{"compound": "TaNbFe2B2", "space_group": "Amm2", "system": "neutral Nb vacancy, 30-atom cell, from the pure elements", "method": "MACE-MPA-0 (machine-learned potential)", "formation energy E_f [eV]": 4.06}
{"compound": "Mg2Y2Cu", "space_group": "C2/c, No. 15", "system": "neutral copper antisite on the yttrium site (Cu_Y), vs. pure elements, 30 atoms/cell", "method": "MACE-MPA-0 (machine-learned potential)", "formation energy E_f [eV]": 0.88}
{"compound": "Sr2MgPt4Ga3", "space_group": "P-4m2", "system": "neutral Pt-on-Mg antisite, 40-atom cell, from the pure elements", "method": "PET-MAD-S 1.6 (machine-learned potential)", "formation energy E_f [eV]": 0.67}
{"compound": "Ca2Au3Zn6", "space_group": "P31m, No. 157", "system": "neutral calcium vacancy (V_Ca), vs. pure elements, 33 atoms/cell", "method": "HSE", "remark": "doubtful: it includes the strain energy of another functional's geometry", "formation energy E_f [eV]": 3.05}
{"compound": "NbOsSb", "space_group": "F-43m, No. 216", "system": "neutral osmium antisite on the antimony site (Os_Sb), vs. pure elements, 24 atoms/cell", "method": "GGA-PBEsol", "formation energy E_f [eV]": 3.61}
{"compound": "LuCu2Si2", "space_group": "I4/mmm, No. 139", "system": "neutral copper antisite on the silicon site (Cu_Si), vs. pure elements, 25 atoms/cell", "method": "PET-OMAD-S (machine-learned potential)", "formation energy E_f [eV]": 1.06}
{"compound": "InAl3N4", "space_group": "Amm2, No. 38", "system": "neutral aluminum vacancy (V_Al) (site 2 of 2), vs. pure elements, 32 atoms/cell", "method": "TM", "remark": "doubtful: it includes the strain energy of another functional's geometry", "formation energy E_f [eV]": 8.30}
{"compound": "In2GaAl2N5", "space_group": "I-4m2", "system": "neutral Al vacancy, 50-atom cell, from the pure elements", "method": "r²SCAN", "formation energy E_f [eV]": 9.12}
{"compound": "Sr2Pd4P3Sb", "space_group": "P-4m2", "system": "neutral Sb interstitial, 30-atom cell, from the pure elements", "method": "PET-MAD-S 1.6 (machine-learned potential)", "formation energy E_f [eV]": 0.93}
{"compound": "Hg3Zn5S3Se5", "space_group": "P3m1", "system": "neutral Se vacancy (site 5 of 5), 48-atom cell, from the pure elements", "method": "r²SCAN", "formation energy E_f [eV]": 3.81}
{"compound": "Sr2Pt3GaSi4", "space_group": "P-4m2, No. 115", "system": "neutral gallium antisite on the silicon site (Ga_Si) (site 2 of 3), vs. pure elements, 30 atoms/cell", "method": "r²SCAN", "formation energy E_f [eV]": 0.07}
{"compound": "MgAs2O6", "space_group": "P-31m", "system": "neutral As vacancy, 27-atom cell, from the pure elements", "method": "GGA-PBEsol", "formation energy E_f [eV]": 11.88}
{"compound": "Zr4AuSnC2", "space_group": "P-6m2", "system": "neutral H interstitial, 32-atom cell, from the pure elements", "method": "r2SCAN+SOC", "remark": "doubtful: it includes the strain energy of another functional's geometry", "formation energy E_f [eV]": 0.29}
{"compound": "Rb4KI5", "space_group": "Immm", "system": "neutral I vacancy (site 1 of 3), 30-atom cell, from the pure elements", "method": "r²SCAN", "formation energy E_f [eV]": 4.02}
{"compound": "BaCuP2O7", "space_group": "P-1, No. 2", "system": "neutral oxygen vacancy (V_O) (site 4 of 7), vs. pure elements, 44 atoms/cell", "method": "r²SCAN", "formation energy E_f [eV]": 4.26}
{"compound": "In5P2Sb3", "space_group": "Cm, No. 8", "system": "neutral phosphorus vacancy (V_P) (site 2 of 2), vs. pure elements, 40 atoms/cell", "method": "GGA-PBEsol", "remark": "doubtful", "formation energy E_f [eV]": 1.88}